tetragonal BaMg2Ni3 (No. 123)
functional: PET-OMat-S (machine-learned potential)
remark: without LO-TO splitting
highest zone-center phonon frequency: 304 cm⁻¹

trigonal NbPtSe2Te2 (No. 164)
functional: rVV10
remark: without LO-TO splitting
highest zone-center phonon frequency: 233 cm⁻¹